Simulation summary

orthorhombic InSiAs (space group Imm2); r2SCAN+rVV10; shear modulus 38 GPa; Young's modulus 95 GPa
orthorhombic Sc2TaN3 (space group Pnma); r²SCAN; shear modulus 187 GPa; Young's modulus 453 GPa